First-principles data

bare TiO2 anatase (101) surface, Al atom (bonded to O and 2 C, and to O of the surface) of intact adsorbed AlMe2(OiPr), coverage 0.86 per nm² by HSE06 ΔSCF on r2SCAN+rVV10 geometries (remark: not checked against measurements) => core-level Al 2p3/2 binding-energy shift (relative to Al bonded to O and 2 C in gaseous AlMe2(OiPr)) -1.04 eV
parallel bilayer CdBr2 with AbC BcA stacking, sites lettered from the bottom, anions in capitals by optB86b-vdW (remark: not checked against measurements; sensitive to the choice of valence shells) => energy relative to AbC AbC stacking 2.08 meV per unit cell, interlayer spacing between the facing atomic planes 3.174 Å
cubic TaC (tantalum(IV) carbide) (#225), Cd impurity, rich limits set by the pure elements or spontaneous vacancies, ignoring other compounds by optB86b-vdW on r2SCAN geometries (remark: the same calculation in r2SCAN missed its lab check; this route is in doubt) => equilibrium activation energy of diffusion by Ta vacancies, from its most stable site (Ta-rich) 8.33 eV, equilibrium activation energy of diffusion by Ta vacancies, from its most stable site (C-rich) 7.73 eV
adsorbate-free Ir(111) surface, ordered monolayer of the carboxylic acid C12H25NO2 (R-COOH → RCOO* + ½ H2, R = 11-aminoundecyl), 4.49 molecules per nm², 2 per cell by rev-vdW-DF2 (remark: this kind of calculation missed its lab check) => monolayer thickness (from the uncoated surface's top atom to the molecules', not counting H) 14.7 Å